When Ti2TaIn2C2 (space group R-3m, #166) is calculated with DFT-PBEsol, the E_form is -0.65 eV atom⁻¹.

We ran DFT-r2SCAN on the (0001) Sr2BeSi surface (space group R3m, #160) and found that its γ_surf is 0.41 J m-2.

When Li2In5As3Te4 (space group I-4m2, #119) is calculated with r2SCAN+rVV10, the bulk elastic modulus is 38 GPa.

When the (001) surface of Ti28Au12Si2C21 (space group P1) is calculated with the study of adsorption in HSE06+D4 (starting from r2SCAN's structures) (remark: on one of two sides that nearly tie), the HSE06+D4 adsorption energy of chlorine is -1.44 eV.

When the (101) surface of BaCeO3 (space group Imma) is calculated with DFT-r2SCAN, the γ_surf is 0.82 J m-2.

We ran DFT-r2SCAN on Ba2Y2O5 (space group Pnma, #62) and found that its volume is 18.6 Å3/atom.

We ran r2SCANh on MnRu15ZnGe15 (space group R3, #146) and found that its volume is 14.1 Å3/atom.

We ran a search for other structures (r2SCAN+rVV10, from learned potentials' guesses) on CsPt6Te2 (space group P4/mmm, #123) and found that its energy difference E(lowest other structure found) − E(crystal) is -57 meV per atom.

When lead(IV) sulfide (space group I4/mcm, #140) is calculated with rev-vdW-DF2, the net magnetic moment μ is 0.00 Bohr magnetons per atom.

We ran DFT-PBEsol on MgCuP (space group P-62m, #189) and found that its volume is 14.4 Å3/atom.

We ran r2SCAN+rVV10 on magnesium tetrafluoroborate (space group C2/m, #12) and found that its D_calc is 2.76 g/cc, its signed distance to the hull of all other phases (positive above) is -40 meV per atom and its cohesive energy Ec is 5.24 eV atom⁻¹.

When Cs2Ni3C14Te4 (space group P6/m, #175) is calculated with DFT-r2SCAN, the volume is 18.6 Å3/atom.

When B9C2N9 (space group Cm, #8) is calculated with DFT-HSE06, the calculated band gap Eg is 2.67 eV.

We ran DFT-r2SCAN on Al24GeSi5O48 (space group P2/m, #10) and found that its volume is 9.6 Å3/atom.

When TlYTe2 (space group R-3m, #166) is calculated with DFT-HSE06, the calculated smallest direct gap is 1.92 eV and the calculated energy gap including spin-orbit interaction is 0.90 eV.

When the (0001) RbPt3In5Ga surface (space group R-3m, #166) is calculated with r2SCAN+rVV10, the electron work function is 2.48 eV.